Computed values

r²SCAN+rVV10 gives BaSb2O4 (C2/m) a mean atomic volume of 20.7 Å^3/atom. r2SCAN predicts that Cu8BaP4 (I4/m) (element: P) has an average screening-induced shift of the phosphorus 2p3/2 level of -0.02 eV. In the lab, Mo6LiSe8 (R-3) shows a band gap of 0 eV (a metal, no gap). HSE06 predicts that Chevrel phase Mo6LiSe8 has a calculated energy band gap of 0.00 eV. r2SCAN predicts that Zr8Cr8ZnAg7S32 (Fmm2) has a volumetric mass density of 4.34 g/cm^3, a signed distance to the hull of all other phases (positive above) of 22 meV per atom, a cohesive energy Ec of 4.58 eV/atom and a total DOS at the Fermi energy of 0.19 per eV per atom. When MoNiO4 (C2/m) is measured, the formation enthalpy is -251.3 kcal/mol (298 K). r²SCAN+U gives wolframite-type MoNiO4 (P2/c) a formation energy per atom of -1.74 eV/atom. r2SCAN predicts that Lu8Y7GaO16(O2)8 (Cm) has a calculated energy band gap of 3.95 eV. r2SCAN predicts that Y3ScO6 (Ia-3) has a high-frequency dielectric constant of 3.89, a lowest zone-center optical phonon frequency of 125 cm⁻¹ and a frequency of the highest optical mode at the Γ point (LO–TO splitting included) of 634 cm⁻¹. r²SCAN+rVV10 gives Nd5TlSe4 (I4/m) a mean atomic volume of 27.6 Å^3/atom. r2SCAN gives RuZr3Ca8O16 (C2/m) a mean atomic volume of 13.0 Å^3/atom. r²SCAN+rVV10 predicts that TiTe5 (Cmcm) has a specific surface energy of the easiest face in its most favourable termination of 0.15 J m-2 and a work function Φ for the most stable facet and termination of 4.52 eV. evGW0 from r²SCAN gives AgCdInS3 (Cm) a minimum vertical QP gap in eigenvalue-only self-consistent GW with fixed W (evGW0) of 1.44 eV. G0W0 from r²SCAN (with r²SCAN's spin-orbit coupling added) gives ordered InSe0.5S2.5 (P1) a minimum vertical band gap from one-shot GW with spin-orbit coupling of 2.77 eV and a lowest direct bandgap relative to the fundamental bandgap (one-shot GW with spin-orbit interaction) of 0.00 eV. r2SCAN gives Ni3Ca (R-3m) a root-mean-square band velocity at EF of 2.76 10⁵ m/s, an a-axis plasma frequency of 3.28 eV, an ωp (E ∥ b) of 3.28 eV and a plasma frequency for light polarized along c of 2.69 eV. r²SCAN+rVV10 predicts that the (211) surface of Au3Sm3Sb4 (I-43d) has a γ_surf of 1.18 J m-2. r2SCAN gives In16MoTi47 (Cm) a rigidity modulus of 44 GPa and a Young's modulus (Y) of 115 GPa. HSE06 gives Bi14CrO24 (P1) a calculated min. direct gap of 3.24 eV. r²SCAN+D4 gives GeAs2Te4 (R3m) a mean atomic volume of 28.5 Å^3/atom. r²SCAN+rVV10 predicts that the (0001) surface of Al2SrO4 (P6322) (atoms: as cut) (remark: from the mean of two faces 1.4 eV apart) has an ionization energy (IE) calculated with a semilocal XC functional of 4.64 eV and a CBM depth below vacuum (semi-local functional) of 0.65 eV. r²SCAN+rVV10 predicts that the (11-20) surface of GaZnAsS (R3m) has a CBM depth below vacuum (semi-local functional) of 3.75 eV and an ionization energy (IE) calculated with a semilocal XC functional of 5.30 eV. the study of a defect in DD-RSH-CAM (with r²SCAN+rVV10's lattice and size correction) gives interstitial S in 2H-SnS2 (P-3m1) a depth of the defect donor level below the conduction band edge (DD-RSH-CAM functional) of 1.62 eV and a deepest defect level from the nearest band edge (DD-RSH-CAM) of 1.17 eV. r2SCAN gives NbTa11N12 (R32) a mean atomic volume of 10.8 Å^3/atom. r2SCAN gives Ru3PbO8 (Immm) a maximum local magnetic moment of 1.01 μB and a magnetization of 0.17 T. r2SCAN gives the (001) surface of Ir2LaSi2 (I4/mmm) a γ_surf of 1.40 J m-2. r2SCAN predicts that Hf2AlSc2N3 (P63/mmc) has a formation energy per atom of -1.67 eV/atom.